Calculated properties

## amorphous-phase InGaZnO4, Zn atom (bonded to 4 O; 3.88 Å from the defect) at an O vacancy (charge +2; the missing O was bonded to 1 In, 1 Ga and 1 Zn; nearest metals Zn at 2.3 Å, In at 2.6 Å, Ga at 2.7 Å, Zn at 3.2 Å and In at 3.4 Å)
r2SCAN meta-GGA results
remark: such values missed their lab check; a learned potential made the glass; the sign means little, as η is near 1
nuclear quadrupole coupling constant C_Q of ⁶⁷Zn: -21.6 MHz
EFG tensor asymmetry: 0.90